Crystal	System	Theory	Remark	Initial-state ΔBE(Zn 1s) vs. the Zn mean in the defect-free film [eV]	Initial-state Zn 1s core-level shift (CLS) from the same atom's binding energy in the pristine structure [eV]
InGaZnO<sub>4</sub> (amorphous, low density, 5.24 g/cm³)	Zn atom (bonded to 4 O; 3.20 Å from the defect) at interstitial H (charge +1; as a hydroxyl; nearest metals Ga at 2.4 Å, In at 2.6 Å, Zn at 3.2 Å, Zn at 3.4 Å and Ga at 3.8 Å)	r²SCAN	not checked against measurements; a learned potential made the glass; the structure isn't a minimum in HSE06; without the cell's charged background, about 0.2 eV higher per unit of positive charge; with the core hole its sign may differ	0.17	0.13